Calculated properties

formula; space group; case; theory; remark; result
Sc5Cu2; C2/c; neutral Cu vacancy, 28-atom cell; DFT-r2SCAN; -; "average outward relaxation of the first-neighbor shell around the defect -0.045 Å; maximum atomic displacement in the host lattice 0.759 Å"
orthorhombic Ga3Al3As4Sb2; Pmm2; Ga_Sb^{0} (site 2 of 2), simulation box of 24 atoms; DFT-r2SCAN; -; "average outward relaxation of the first-neighbor shell around the defect -0.090 Å; maximum atomic displacement in the host lattice 0.132 Å"
tetragonal GaB4P4Sb; I-4; V_P^{0}, simulation box of 30 atoms; DFT-r2SCAN; -; "average outward relaxation of the first-neighbor shell around the defect 0.206 Å; maximum atomic displacement in the host lattice 0.684 Å"
trigonal WSi2C3; P3m1; V_C^{0} (next to 4 Si), simulation box of 24 atoms; DFT-r2SCAN; -; "average outward relaxation of the first-neighbor shell around the defect 0.219 Å; maximum atomic displacement in the host lattice 0.625 Å"
monoclinic Sn2Si5C; Pm; Sn_Si^{0} (site 4 of 5), simulation box of 32 atoms; DFT-r2SCAN; -; "average outward relaxation of the first-neighbor shell around the defect 0.310 Å; maximum atomic displacement in the host lattice 0.485 Å"
cubic Nb6NiAu intermetallic; Pm-3; Ni_Nb^{0}, simulation box of 32 atoms; DFT-r2SCAN; -; "average outward relaxation of the first-neighbor shell around the defect -0.027 Å; maximum atomic displacement in the host lattice 0.076 Å"
rhombohedral Ga2Al5As4Sb3; R3m; V_Al^{0} (site 4 of 5), simulation box of 42 atoms; DFT-r2SCAN; -; "average outward relaxation of the first-neighbor shell around the defect -0.007 Å; maximum atomic displacement in the host lattice 0.119 Å"
hexagonal CoFe intermetallic; P-6m2; V_Co^{0}, simulation box of 36 atoms; DFT-r2SCAN; -; "average outward relaxation of the first-neighbor shell around the defect -0.058 Å; maximum atomic displacement in the host lattice 0.079 Å"
trigonal Co2PtCu4Al3 intermetallic; P3m1; V_Co^{0} (11-fold site), simulation box of 30 atoms; DFT-r2SCAN; -; "average outward relaxation of the first-neighbor shell around the defect -0.025 Å; maximum atomic displacement in the host lattice 0.201 Å"
monoclinic magnesium cadmium zinc oxide (MgCd2ZnO4); P2/m; Cd_Zn^{0}, simulation box of 32 atoms; DFT-HSE06; -; "average outward relaxation of the first-neighbor shell around the defect 0.104 Å; maximum atomic displacement in the host lattice 0.109 Å"
orthorhombic niobium germanide (Nb5Ge); Cmmm; V_Nb^{0} (site 2 of 3), simulation box of 24 atoms; DFT-r2SCAN; doubtful: the result may have an error that comes from the set-up or the analysis; average outward relaxation of the first-neighbor shell around the defect -0.015 Å
Zr2ZnSi; Amm2; neutral Zr vacancy (next to 4 Si and 3 Zn), 28-atom cell; DFT-r2SCAN; -; "average outward relaxation of the first-neighbor shell around the defect -0.018 Å; maximum atomic displacement in the host lattice 0.052 Å"
orthorhombic MgLaNO; Pmc2_1; V_O^{0}, simulation box of 32 atoms; DFT-HSE06; doubtful: the result may have an error that comes from the set-up or the analysis; average outward relaxation of the first-neighbor shell around the defect 0.011 Å
tetragonal La2Pd4As3P; P-4m2; V_Pd^{0} (site 2 of 3), simulation box of 40 atoms; DFT-r2SCAN; -; "average outward relaxation of the first-neighbor shell around the defect -0.021 Å; maximum atomic displacement in the host lattice 0.056 Å"
tetragonal LaHf2Ir2 intermetallic; I4/mmm; Hf_La^{0}, simulation box of 25 atoms; DFT-r2SCAN; -; "average outward relaxation of the first-neighbor shell around the defect -0.028 Å; maximum atomic displacement in the host lattice 0.107 Å"
tetragonal Zr2Zn3 intermetallic; P4/mbm; V_Zr^{0}, simulation box of 30 atoms; DFT-r2SCAN; -; "average outward relaxation of the first-neighbor shell around the defect -0.043 Å; maximum atomic displacement in the host lattice 0.384 Å"
tetragonal aluminum titanium tantalum oxide (AlTiTaO6); P4_2nm; V_Al^{0}, simulation box of 36 atoms; DFT-r2SCAN; -; "average outward relaxation of the first-neighbor shell around the defect 0.159 Å; maximum atomic displacement in the host lattice 0.257 Å"
Zr4AuGa; P4/mcc; neutral Ga vacancy, 24-atom cell; DFT-r2SCAN; -; "average outward relaxation of the first-neighbor shell around the defect 0.008 Å; maximum atomic displacement in the host lattice 0.061 Å"
AlSBr; C2/m; neutral S vacancy, 36-atom cell; r²SCAN+D3(BJ); -; "average outward relaxation of the first-neighbor shell around the defect 0.056 Å; maximum atomic displacement in the host lattice 1.079 Å"
monoclinic Ge7Si5; Pm; Si_Ge^{0} (site 7 of 7), simulation box of 24 atoms; DFT-r2SCAN; -; "average outward relaxation of the first-neighbor shell around the defect -0.030 Å; maximum atomic displacement in the host lattice 0.034 Å"
triclinic Si7Ge2Sn5; P1; Si_Sn^{0} (site 3 of 5), simulation box of 42 atoms; DFT-r2SCAN; -; "average outward relaxation of the first-neighbor shell around the defect -0.170 Å; maximum atomic displacement in the host lattice 0.192 Å"
trigonal yttrium scandium nitride (YScN2); P-3m1; V_N^{0} (next to 3 Sc and 3 Y), simulation box of 48 atoms; DFT-r2SCAN; -; "average outward relaxation of the first-neighbor shell around the defect 0.077 Å; maximum atomic displacement in the host lattice 0.098 Å"
triclinic La6Sb2AsTe3; P-1; Te_Sb^{0}, simulation box of 36 atoms; DFT-r2SCAN; -; "average outward relaxation of the first-neighbor shell around the defect 0.042 Å; maximum atomic displacement in the host lattice 0.058 Å"
CaMgP; I4/mmm; neutral Mg vacancy, 30-atom cell; DFT-r2SCAN; -; "average outward relaxation of the first-neighbor shell around the defect -0.121 Å; maximum atomic displacement in the host lattice 0.344 Å"
La2MnPt4Si3; P-4m2; neutral La vacancy, 30-atom cell; DFT-PBEsol; not the ground state; "average outward relaxation of the first-neighbor shell around the defect -0.026 Å; maximum atomic displacement in the host lattice 0.125 Å"
monoclinic ordered Sn0.375Ge0.4375Si0.1875; Pm; Ge_Si^{0} (site 2 of 3), simulation box of 32 atoms; DFT-r2SCAN; -; "average outward relaxation of the first-neighbor shell around the defect 0.042 Å; maximum atomic displacement in the host lattice 0.053 Å"
monoclinic ordered Sn0.0625Ge0.125Si0.8125; Cm; V_Ge^{0} (next to 1 Ge, 2 Si and 1 Sn), simulation box of 32 atoms; DFT-r2SCAN; -; "average outward relaxation of the first-neighbor shell around the defect -0.261 Å; maximum atomic displacement in the host lattice 0.832 Å"
Ta2O5; Cmcm; neutral O vacancy (site 2 of 3), 42-atom cell; DFT-r2SCAN; -; "average outward relaxation of the first-neighbor shell around the defect 0.291 Å; maximum atomic displacement in the host lattice 1.204 Å"
tetragonal cesium zinc fluoride (Cs2ZnF5); P4/mmm; V_Cs^{0}, simulation box of 32 atoms; DFT-r2SCAN; -; "average outward relaxation of the first-neighbor shell around the defect 0.092 Å; maximum atomic displacement in the host lattice 0.223 Å"
BaPtP2; P2/m; neutral P vacancy, 32-atom cell; DFT-r2SCAN; -; "average outward relaxation of the first-neighbor shell around the defect -0.007 Å; maximum atomic displacement in the host lattice 0.316 Å"
In3NPSb; Cm; neutral Sb-on-P antisite (site 2 of 2), 36-atom cell; DFT-r2SCAN; -; "average outward relaxation of the first-neighbor shell around the defect 0.192 Å; maximum atomic displacement in the host lattice 0.243 Å"
tetragonal manganese platinum palladium arsenide (MnPt4PdAs); P4/mmm; V_Pd^{0}, simulation box of 28 atoms; DFT-r2SCAN; -; "average outward relaxation of the first-neighbor shell around the defect -0.042 Å; maximum atomic displacement in the host lattice 0.065 Å"